Simulation summary

cubic double perovskite Sr2WCdO6 was studied in hybrid DFT (HSE06), where its computed smallest direct gap equals 4.654 eV.
Within DFT (PBEsol), orthorhombic Pt5Ru2Al7 intermetallic (Cmmm) is found to have an energy of formation of -0.90 eV per atom.
Within GW (G0W0 from HSE06), α-Hg2MoO4 is found to have a computed smallest direct gap of 3.333 eV.
Within rMS-RPBEl, orthorhombic Nb6Cr2Sn intermetallic (Imm2) is found to have a volume of 16.8 Å³ per atom.
Within HSEsol, cubic iron germanide Fe13Ge3 (Pm-3m) (uniaxially strained by -0.75% along [110]) is found to have a density of states within about 0.4 eV of the Fermi level of 0.345 states/eV per atom, a spin polarisation near the Fermi level of -32.68 % and a largest spin moment on one atom of 3.081 μB.
Within GFN1-xTB (tight binding), trigonal W2Mo2SSe7 (P3m1) ((0001) plane strained biaxially by +0.5%) (remark: doubtful: it relaxed to a cell whose proportions differ from the given one's by over 8%) is found to have a hole mass (harmonic mean over directions) of 0.866 m_e, an energy relative to the unstrained cell of 0.523 meV/atom and a mean in-plane stress, positive in tension of 0.875 GPa.
In3Al2AsSb4 (Imm2) was studied in DFT (r2SCAN), where its hole mass (harmonic mean over directions) equals 0.103 m_e and its median energy of the optical transitions equals 3.588 eV.
Within DFT (r2SCAN), monoclinic ordered Sc2Te0.5Se2.5 (C2) (uniaxially strained by +2.4% along [100]) (remark: doubtful) is found to have a mean electron mass of 1.26 electron masses.
orthorhombic HgSnBi2 intermetallic (Pmmn) was studied in OFR2 (remark: doubtful: it includes the strain energy of another functional's geometry), where its energy of formation equals 0.09 eV per atom.
Within r2SCAN+D3(BJ), triclinic AuSe2Br6 (P-1) (2 GPa) is found to have a change in volume of -10.24 %.
Rh4NiPtAl6 (C2/m) was studied in vdW-DF-cx (remark: doubtful: it includes the strain energy of another functional's geometry), where its energy of formation equals -0.96 eV per atom.
Within hybrid DFT (HSE06), rhombohedral scandium cobalt tantalum oxide ScCo2TaO6 (R3) (remark: doubtful: the cells may be in different spin or electronic states, so their differences needn't come from the stated change) is found to have a hole mass (harmonic mean over directions) of 5.548 m_e and a largest spin moment on one atom of 2.033 μB.
cubic UNi2Sn intermetallic (Fm-3m) was studied in hybrid DFT (HSE06), where its density of states within about 0.2 eV of the Fermi level equals 0.314 states/eV per atom, its mean Fermi velocity equals 2.796 10⁵ m/s, its shear modulus (Hill average) equals 50.71 GPa, its Young's modulus (Hill average) equals 134.8 GPa, its elastic constant C11 equals 212.1 GPa and its elastic constant C12 equals 91.09 GPa.
monoclinic In2Al2Ga2Te5Se (Cm) (uniaxially strained by +4.5% along [010]) was studied in mTASK, where its computed smallest direct gap equals 1.565 eV.
Within hybrid DFT (HSE06), cubic TiRu4In intermetallic (F-43m) is found to have a computed band gap of 0.00 eV.
Within DFT (r2SCAN), ZnAl2B6 (P6/mmm) is found to have an energy of formation of 0.05 eV per atom.
Within DFT (PBEsol), Ti4WC2N3 (R3m) is found to have a volume of 9.7 Å³ per atom.
Zr2S (P63/mmc) (at 10 GPa) was studied in DFT (PBEsol), where its volume equals 18.4 Å³ per atom.
Within PET-OMat-S (machine-learned potential), HfTiLiCuSn4 (Pmm2) is found to have a volume of 19.8 Å³ per atom.
Within DFT (PBEsol), tetragonal ordered Pt3Al0.5In0.5 (P4/mmm) (P4/mmm-type order, 33% pairs of dissimilar atoms) is found to have a volume of 15.2 Å³ per atom.
Within DFT (LDA), trigonal Co5Al3 intermetallic (P3m1) is found to have a net moment of 0.66 μB per atom.
orthorhombic calcium gold oxide CaAuO2 (Cmmm) was studied in DFT (PBEsol), where its energy of formation equals -1.59 eV per atom.
TaNbS4 (P-3m1) was studied in DFT (LDA), where its density of states within about 0.4 eV of the Fermi level equals 0.685 states/eV per atom.
trigonal Ba6NiAu intermetallic (P-31c) (in the Ba6NiCu lattice) was studied in DFT (r2SCAN), where its bulk modulus equals 13 GPa.
Within r2SCAN+rVV10, tetragonal V5MoRu4 intermetallic (P4/mmm) is found to have an energy of formation of -0.29 eV per atom.
monoclinic cesium lead zinc sulfide Cs2PbZn2S4 (C2/m) (+1.6% equibiaxial strain in (001), other strain components zero) was studied in SCAN, where its mean electron mass equals 0.51 electron masses.
Within DFT (r2SCAN), monoclinic rubidium lanthanum bismuth telluride Rb2LaBiTe4 (P2/m) (1 GPa) is found to have a lattice constant a of 8.025 Å, a lattice constant b of 4.628 Å, a lattice constant c of 8.824 Å, a density of 5.472 g/cm³, a mean distance to the nearest neighbour of 3.291 Å and a mean distance from the Te site to its 3 nearest neighbours of 3.198 Å.
Within GFN1-xTB (tight binding), monoclinic Ti6C3N2 (C2/m) ((010) plane strained biaxially by -3%) is found to have an energy relative to the unstrained cell of 22.24 meV/atom and a mean in-plane stress, positive in tension of -12.24 GPa.
Within DFT (r2SCAN), tetragonal EuCuSH (P4/nmm) (remark: doubtful: it includes the strain energy of another functional's geometry) is found to have an energy of formation of -0.99 eV per atom.
rhombohedral GaAl6Sb4As3 (R3m) was studied in DFT (PBEsol) (remark: doubtful: the gap is so narrow that the bands may be inverted), where its mean electron mass equals 0.07 electron masses.
monoclinic ordered AlSe0.5S0.5 (P2_1/m) (in the Ga2SeS lattice) was studied in r2SCAN+D3(BJ) (remark: doubtful), where its bulk modulus equals 37 GPa.
monoclinic titanium tin platinum telluride TiSnPtTe6 (Cm) was studied in rev-vdW-DF2, where its volume equals 28.4 Å³ per atom.